First-principles data

Q: What does HSE06 on r²SCAN geometries give for an O atom (bonded to 3 Ga; 3.08 Å from the defect) at an O vacancy (charge 0; the missing O was bonded to 3 Ga; nearest metals Ga at 1.5 Å, Ga at 1.5 Å, Ga at 2.4 Å, Ga at 2.9 Å and Ga at 3.3 Å) in amorphous Ga-Zn-O with Ga:Zn = 5:1 (remark: such values missed their lab check; a learned potential made the glass)?
A: The nuclear quadrupole coupling constant C_Q of ¹⁷O is 5.16 MHz.

Task: estimate the DFT (r2SCAN) result for an O atom (bonded to 3 In and 1 Zn; 3.12 Å from the defect) at interstitial H (charge -1; as H on metal; nearest metals Zn at 1.8 Å, In at 2.0 Å, In at 3.3 Å, In at 3.3 Å and In at 3.4 Å) in amorphous In-Zn oxide (In:Zn = 5:1) (remark: such values missed their lab check; a learned potential made the glass; usually not the lowest form at this charge).
Answer: nuclear quadrupole coupling constant C_Q of ¹⁷O -1.89 MHz and η (EFG) 0.45

Q: What does DFT (r2SCAN) give for an O atom (bonded to 1 In and 2 Ga at 1.85 to 2.20 Å) in amorphous In-Ga-Zn-O (In:Ga:Zn = 2:1:1) (defect-free, melt-quenched sample 8) (remark: such values missed their lab check; a learned potential made the glass)?
A: The nuclear quadrupole coupling constant C_Q of ¹⁷O is 5.75 MHz and the η (EFG) is 0.76.

Task: estimate the LAK on r²SCAN geometries result for an O atom (bonded to 3 Ga; 3.78 Å from the defect) at an O vacancy holding two H (charge +2; as one H on metal and a hydroxyl; the missing O was bonded to 3 Ga; nearest metals Ga at 1.9 Å, Ga at 2.2 Å, Ga at 2.3 Å, In at 3.5 Å and Ga at 3.7 Å) in amorphous In-Ga oxide (In:Ga = 1:5) (remark: such values missed their lab check; a learned potential made the glass).
Answer: nuclear quadrupole coupling constant C_Q of ¹⁷O 5.65 MHz

Q: What does DFT (r2SCAN) give for an O atom (bonded to 1 Ga and 2 Zn; 3.53 Å from the defect) at interstitial H (charge -1; as a hydroxyl; nearest metals Zn at 2.3 Å, In at 2.5 Å, Ga at 2.8 Å, In at 3.0 Å and Zn at 3.2 Å) in amorphous In-Ga-Zn oxide (In:Ga:Zn = 5:1:6) (remark: such values missed their lab check; a learned potential made the glass; it may ionize in a larger cell; metals trap two of the electrons, and in HSE06 such forms are almost never as stable as charge +1; includes a lasting rearrangement of the glass)?
A: The nuclear quadrupole coupling constant C_Q of ¹⁷O is -2.29 MHz and the η (EFG) is 0.65.

Task: estimate the HSE06 on r²SCAN geometries result for an O atom (bonded to 2 In, 1 Ga and 1 Zn; 2.74 Å from the defect) at interstitial H (charge -1; as a hydroxyl; nearest metals Zn at 2.2 Å, Zn at 2.4 Å, Zn at 2.5 Å, In at 3.0 Å and In at 3.1 Å) in amorphous In-Ga-Zn oxide (In:Ga:Zn = 3:2:1) (remark: such values missed their lab check; a learned potential made the glass; the structure isn't a minimum in HSE06; it may ionize in a larger cell; metals trap two of the electrons, and in HSE06 such forms are almost never as stable as charge +1).
Answer: nuclear quadrupole coupling constant C_Q of ¹⁷O 4.06 MHz

Q: What does HSE06 on r²SCAN geometries give for an O atom (of a hydroxyl; neighbours In at 2.26 Å (which has 6 O), In at 2.32 Å (6 O); H at 0.973 Å; 0.97 Å from the defect) at interstitial H (charge +1; as a hydroxyl; nearest metals In at 2.5 Å, Ga at 2.6 Å, In at 2.6 Å, Ga at 2.8 Å and In at 2.8 Å) in amorphous In-Ga oxide (In:Ga = 2:1) (remark: such values missed their lab check; a learned potential made the glass)?
A: The nuclear quadrupole coupling constant C_Q of ¹⁷O is -6.14 MHz and the η (EFG) is 0.21.

Task: estimate the DFT (r2SCAN) result for an O atom (bonded to 2 In and 1 Ga; 2.97 Å from the defect) at interstitial H (charge -1; as H on metal; nearest metals In at 1.7 Å, In at 2.1 Å, In at 2.9 Å, Ga at 3.0 Å and In at 3.6 Å) in amorphous In-Ga oxide (In:Ga = 3:1) (remark: such values missed their lab check; a learned potential made the glass; usually not the lowest form at this charge; includes a lasting rearrangement of the glass).
Answer: nuclear quadrupole coupling constant C_Q of ¹⁷O 5.23 MHz and η (EFG) 0.72

Task: estimate the HSE06 on r²SCAN geometries result for an O atom (bonded to 2 Ga and 1 Zn; 3.90 Å from the defect) at an O vacancy (charge +2; the missing O was bonded to 3 Ga; nearest metals Ga at 2.0 Å, Ga at 2.5 Å, Ga at 3.1 Å, Ga at 3.5 Å and Ga at 3.5 Å) in amorphous Ga-Zn-O with Ga:Zn = 2:1 (remark: such values missed their lab check; a learned potential made the glass).
Answer: nuclear quadrupole coupling constant C_Q of ¹⁷O 5.47 MHz

Q: What does HSE06 on r²SCAN geometries give for an O atom (bonded to 4 In and 1 Zn at 2.13 to 2.50 Å) in amorphous In-Zn-O with In:Zn = 2:1 (defect-free, melt-quenched sample 4) (remark: such values missed their lab check; a learned potential made the glass)?
A: The nuclear quadrupole coupling constant C_Q of ¹⁷O is -1.70 MHz.

Task: estimate the HSE06 on r²SCAN geometries result for an O atom (bonded to 2 In and 1 Ga; 3.43 Å from the defect) at interstitial H (charge -1; as a hydroxyl; nearest metals Ga at 2.3 Å, Ga at 2.4 Å, Ga at 2.6 Å, Ga at 3.0 Å and In at 3.3 Å) in amorphous In-Ga-O with In:Ga = 1:2 (remark: such values missed their lab check; a learned potential made the glass; metals trap two of the electrons, and in HSE06 such forms are almost never as stable as charge +1).
Answer: nuclear quadrupole coupling constant C_Q of ¹⁷O 5.03 MHz

Q: What does DFT (r2SCAN) give for an O atom (bonded to 2 Ga and 2 Zn at 1.93 to 2.16 Å) in amorphous In-Ga-Zn-O (In:Ga:Zn = 1:2:1) (defect-free, melt-quenched sample 5) (remark: such values missed their lab check; a learned potential made the glass)?
A: The nuclear quadrupole coupling constant C_Q of ¹⁷O is -1.15 MHz and the η (EFG) is 0.80.

Task: estimate the DFT (r2SCAN) result for an O atom (bonded to 1 In and 3 Zn; 3.26 Å from the defect) at an O vacancy holding one H (charge +1; as H on metal; the missing O was bonded to 4 Zn; nearest metals Zn at 1.9 Å, Zn at 2.0 Å, Zn at 2.0 Å, Zn at 3.0 Å and Zn at 3.5 Å) in amorphous In-Zn-O with In:Zn = 1:3 (remark: such values missed their lab check; a learned potential made the glass).
Answer: nuclear quadrupole coupling constant C_Q of ¹⁷O 2.98 MHz and η (EFG) 0.46

Q: What does DFT (r2SCAN) give for an O atom (bonded to 1 Ga and 3 Zn; 3.40 Å from the defect) at an O vacancy holding one H (charge -1; as H on metal; the missing O was bonded to 2 In and 2 Zn; nearest metals In at 2.0 Å, Zn at 2.0 Å, In at 2.1 Å, Zn at 2.3 Å and Ga at 3.4 Å) in amorphous In-Ga-Zn-O (In:Ga:Zn = 2:1:2) (remark: such values missed their lab check; a learned potential made the glass; it may ionize in a larger cell; metals trap two of the electrons, and in HSE06 such forms are almost never as stable as charge +1)?
A: The nuclear quadrupole coupling constant C_Q of ¹⁷O is -1.54 MHz and the η (EFG) is 0.37.

Q: What does DFT (r2SCAN) give for an O atom (bonded to 1 Ga and 3 Zn; 2.58 Å from the defect) at interstitial H (charge -1; as H on metal; nearest metals Zn at 1.7 Å, Zn at 1.7 Å, Ga at 2.6 Å, Ga at 3.0 Å and Zn at 3.6 Å) in amorphous In-Ga-Zn-O (In:Ga:Zn = 1:3:2) (remark: such values missed their lab check; a learned potential made the glass; usually not the lowest form at this charge)?
A: The nuclear quadrupole coupling constant C_Q of ¹⁷O is 2.50 MHz and the η (EFG) is 0.86.

Task: estimate the HSE06 on r²SCAN geometries result for an O atom (bonded to 4 In; 3.72 Å from the defect) at interstitial H (charge -1; as a hydroxyl; nearest metals In at 2.7 Å, In at 2.8 Å, In at 2.9 Å, In at 3.2 Å and In at 3.7 Å) in In2O3 with an amorphous structure (remark: such values missed their lab check; a learned potential made the glass; metals trap two of the electrons, and in HSE06 such forms are almost never as stable as charge +1).
Answer: nuclear quadrupole coupling constant C_Q of ¹⁷O 2.26 MHz

Q: What does DFT (r2SCAN) give for an O atom (bonded to 3 Ga; 3.63 Å from the defect) at an O vacancy holding one H (charge +1; as H on metal; the missing O was bonded to 3 Ga; nearest metals Ga at 1.9 Å, Ga at 2.1 Å, Ga at 2.1 Å, Ga at 3.0 Å and Ga at 3.2 Å) in Ga2O3 with an amorphous structure (remark: such values missed their lab check; a learned potential made the glass)?
A: The nuclear quadrupole coupling constant C_Q of ¹⁷O is 5.18 MHz and the η (EFG) is 0.77.

Task: estimate the DFT (r2SCAN) result for an O atom (bonded to 2 In and 1 Ga at 1.87 to 2.13 Å) in amorphous In-Ga-Zn oxide (In:Ga:Zn = 3:1:1) (defect-free, quenched sample 7) (remark: such values missed their lab check; a learned potential made the glass).
Answer: nuclear quadrupole coupling constant C_Q of ¹⁷O 3.95 MHz and η (EFG) 0.43

Task: estimate the DFT (r2SCAN) result for an O atom (bonded to 3 In and 1 Zn at 2.05 to 2.26 Å) in amorphous In-Ga-Zn oxide (In:Ga:Zn = 10:1:1) (defect-free, quenched sample 7) (remark: such values missed their lab check; a learned potential made the glass).
Answer: nuclear quadrupole coupling constant C_Q of ¹⁷O -1.44 MHz and η (EFG) 0.85

Task: estimate the LAK on r²SCAN geometries result for an O atom (bonded to 2 Ga and 1 Zn; 3.30 Å from the defect) at an O vacancy holding one H (charge -1; as H on metal; the missing O was bonded to 2 In and 2 Zn; nearest metals In at 2.2 Å, In at 2.3 Å, Zn at 2.4 Å, Ga at 2.9 Å and Zn at 3.0 Å) in amorphous In-Ga-Zn-O (In:Ga:Zn = 2:1:3) (remark: such values missed their lab check; a learned potential made the glass; it may ionize in a larger cell; metals trap two of the electrons, and in HSE06 such forms are almost never as stable as charge +1).
Answer: nuclear quadrupole coupling constant C_Q of ¹⁷O 5.09 MHz

Q: What does HSE06 on r²SCAN geometries give for an O atom (bonded to 3 In and 1 Ga; 3.27 Å from the defect) at interstitial H (charge +1; as a hydroxyl; nearest metals Ga at 2.4 Å, Zn at 2.5 Å, In at 2.6 Å, In at 3.1 Å and Zn at 3.1 Å) in amorphous InGaZnO4 cooled from the melt at 3 K/ps (remark: such values missed their lab check; a learned potential made the glass)?
A: The nuclear quadrupole coupling constant C_Q of ¹⁷O is 3.11 MHz.

Q: What does LAK on r²SCAN geometries give for an O atom (bonded to 3 Ga; to 3 Ga and 1 Zn without the defect; 3.39 Å from the defect) at interstitial H (charge -1; as a hydroxyl; nearest metals In at 2.6 Å, Ga at 2.6 Å, In at 2.7 Å, Ga at 2.8 Å and In at 2.8 Å) in amorphous In-Ga-Zn-O (In:Ga:Zn = 2:3:1) (remark: such values missed their lab check; a learned potential made the glass; metals trap two of the electrons, and in HSE06 such forms are almost never as stable as charge +1; includes a lasting rearrangement of the glass)?
A: The nuclear quadrupole coupling constant C_Q of ¹⁷O is 4.46 MHz.

Q: What does DFT (r2SCAN) give for an O atom (bonded to 4 Zn at 1.92 to 2.11 Å) (the lower in coupling of 2 such) in amorphous In-Zn-O with In:Zn = 1:5 (defect-free, melt-quenched sample 6) (remark: such values missed their lab check; a learned potential made the glass; the sign means little, as η is near 1)?
A: The nuclear quadrupole coupling constant C_Q of ¹⁷O is 2.33 MHz and the η (EFG) is 0.93.

Task: estimate the HSE06 on r²SCAN geometries result for an O atom (bonded to 1 Ga and 2 Zn; 2.96 Å from the defect) at interstitial H (charge -1; as a hydroxyl; nearest metals Zn at 2.6 Å, Zn at 2.6 Å, Zn at 2.6 Å, Ga at 2.6 Å and Zn at 2.8 Å) in amorphous In-Ga-Zn oxide (In:Ga:Zn = 1:3:6) (remark: such values missed their lab check; a learned potential made the glass; it may ionize in a larger cell; metals trap two of the electrons, and in HSE06 such forms are almost never as stable as charge +1; includes a lasting rearrangement of the glass).
Answer: nuclear quadrupole coupling constant C_Q of ¹⁷O 4.90 MHz